Within RPBE//rev-vdW-DF2, the reaction CHCHCHCCCH* → CHCHCHCC* + CH* on Si-terminated hexagonal MoSi2(10-11) is found to have an E_TS − E_IS, with the adsorbed reactant as initial state of 1.47 eV.
CH2CHCC(a) → CHCHCC(a) + H(a) on the Mo(110) facet was studied in r2SCAN+rVV10//rev-vdW-DF2 (remark: the same calculation in rev-vdW-DF2 missed its lab check), where its E_TS − E_IS, with the adsorbed reactant as initial state equals 0.55 eV.